Computed values

Within VASP (PBE), Sn in Si(001) at +4% strain under Br at Δμ = −0.7 eV is found to have a surface energy σ of 0.950 J m-2, a chemical potential at which the surface clears of -0.990 eV, a mean surface stress of -0.0479 N/m and a phase-boundary distance of 0.22 eV.